With HSEsol, we obtain for marcasite ruthenium diphosphide(110) (7.7 Å film) an electron work function of 4.78 eV.
With DFT (PBE), we obtain for InGaBi2(11-20) in R-3m (8.5 Å film) an electron work function of 4.18 eV.
With DFT (PBEsol), we obtain for the (001) surface of Mo in Im-3m (11.0 Å film) an electron work function of 4.02 eV. When it is measured, the work function is 4.53 eV (bcc, single crystal, (001) face).
With optB88-vdW, we obtain for a two-dimensional (2D) nanosheet of HfTaTe4 in P2/m (2 layers) an electron work function of 4.70 eV.
With DFT (PBE), we obtain for the (0001) surface of Fe2S3 in R-3c (4.7 Å film) (remark: doubtful) an electron work function of 5.54 eV.
With PBE+rVV10L, we obtain for the (010) surface of C54 TiGe2 in Fddd (8.7 Å film) an electron work function of 4.47 eV.
Calculations on Mo3Al(010) in Immm (4.4 Å film) with DFT (PBE) yield an electron work function of 4.70 eV.
With DFT (PBE), we obtain for Au2Ni3Sn2(001) in C2/m (10.0 Å film) an electron work function of 4.36 eV.
Calculations on NdNi2Si2(100) in I4/mmm (4.0 Å film) with DFT (PBEsol) yield an electron work function of 3.98 eV.
Calculations on a two-dimensional (2D) nanosheet of SbNbTe4 in Pmn21 (2 layers) with DFT-LDA yield an electron work function of 4.68 eV.
Calculations on a two-dimensional (2D) nanosheet of PdTaNbS6 in Cm (1 layer) with PBE+D3(BJ) yield an electron work function of 5.51 eV.
Calculations on the (001) surface of C54 TiSi2 in Fddd (4.3 Å film) with WC yield an electron work function of 3.98 eV. When TiSi2 (Fddd) is measured, the work function is 3.95 eV.
With r2SCAN+SOC, we obtain for Hf2Zr3N5(100) in C2/m (9.3 Å film) an electron work function of 3.94 eV.
With DFT (PBEsol), we obtain for β-ThNi2P2(100) (4.1 Å film) an electron work function of 4.08 eV.
With DFT (PBE), we obtain for W2GeSi3(010) in Amm2 (4.6 Å film) an electron work function of 4.63 eV.
Calculations on TiMoC(11-20) in P3m1 (7.5 Å film) with DFT (PBE) yield an electron work function of 3.53 eV.